Mo1 Si2 (space group #139), Sb solute, rich limits from the elemental reference phases or the onset of spontaneous vacancy formation, neglecting secondary compound phases; PBEsol on r²SCAN geometries (remark: not checked against measurements; may not be converged with the cell's size; this route is in doubt); equilibrium interstitial diffusion activation energy Q in the Mo-rich limit, measured from its lowest-energy site 8.94 eV; equilibrium interstitial diffusion activation energy Q in the Si-rich limit, measured from its lowest-energy site 8.04 eV
diamond cubic Si (space group Fd-3m), Se on Si's site next to Sn on Si's site, charge +1, spin 1/2, about C3v symmetry, nucleus: Se with 3 Si at 2.51 Å and 1 Sn at 2.71 Å, part of the defect, 2.51 Å from the atom with the most spin; HSE06 (remark: probably depends on the cell's size; the isotropic part lacks core polarization; in a test radical the isotropic part was over 25% off the all-electron value); smallest-magnitude principal Se-77 HFCC 1655 MHz; ⁷⁷Se A-tensor principal component (middle by magnitude) 1655 MHz; largest-magnitude principal value of the ⁷⁷Se hyperfine tensor 1678 MHz
2H-WS2 (space group P63/mmc), interstitial H, net spin 1 μB at charge 0 and 0 μB at charge -1; r2SCAN (remark: such values missed their lab check); emission linewidth at 0 K for hole capture by the -1 charge state 0.11 eV
Y single atom + V_Se(top) in free-standing InSe monolayer; HSE06+rVV10 on r²SCAN+rVV10 geometries (remark: the same calculation in r2SCAN+rVV10 missed its lab check; may not be converged); energy at the penetration transition state, referenced to the free atom -3.40 eV; energy at the top of the pass-through path measured from the adatom state on the pristine monolayer 0.08 eV
rhombohedral LaAlO3 (space group R-3c), Hf on Al's site next to a vacancy of O, charge +1, atom: O with 1 Al at 1.86 Å, 1 Hf at 2.01 Å and 4 La at 2.59 to 2.93 Å, 2.0 Å from the defect; r2SCAN (remark: the vacancy's electrons may be shared out unevenly); net Bader charge on O in the ground state -1.45 e; shift in the QTAIM atomic charge of O from its value in the defect-free crystal 0.10 e
amorphous indium zinc oxide with an atomic In:Zn ratio of 1:5, O atom (bonded to 2 In and 2 Zn; 3.04 Å from the defect) at an O vacancy (charge 0; the missing O was bonded to 4 Zn; nearest metals Zn at 1.6 Å, Zn at 1.7 Å, Zn at 1.8 Å, Zn at 2.0 Å and Zn at 3.4 Å); r2SCAN (remark: not checked against measurements; a learned potential made the glass; with the core hole its sign may differ); O 1s XPS binding energy shift (initial-state approximation) referenced to the mean of all O sites in the defect-free film 0.23 eV; initial-state contribution to the O 1s binding energy shift, referenced to the same atom with no defect present 0.09 eV
CH3OH(a) → CH2OH(a) + H(a) on HfN(100)-Hf/N; rev-vdW-DF2 (remark: not checked against measurements); reaction energy with each species adsorbed separately -0.20 eV
a-Si2N2O whose surface holds 1.7 NH2, 3.4 OH and 3.4 NH per nm², C atom (in CH3O3S, which has no bond to the surface; bonded to 3 H and S) of reacted MeSO3H (split into CH3O3S (with no bond to the surface) and H (on N)), adsorbed at a surface density of 0.85 × 10¹⁴ per cm²; r²SCAN ΔSCF on r²SCAN+rVV10 geometries (remark: not checked against measurements; one small patch, and a learned potential made the glass; the surface is metastable, as it has a lower form; other products may be lower); C 1s BE shift relative to C coordinated to 3 H and one S in methanesulfonic acid (MSA) vapor -1.99 eV; initial-state part of the C 1s shift (relative to C bonded to 3 H and S in gaseous MeSO3H) -1.09 eV; final-state (screening) part of the C 1s shift (relative to C bonded to 3 H and S in gaseous MeSO3H) -0.90 eV